With LDA+SOC, we obtain for ZrPtGe (F$\bar{4}$3m) a direction-averaged hole mass m$_{h}$ (harmonic mean) of 0.328 m_e.
With LDA, we obtain for InGa$_{3}$N$_{4}$ (Pm) (uniaxial [010] strain of +2%) a direction-averaged hole mass m$_{h}$ (harmonic mean) of 0.279 m_e.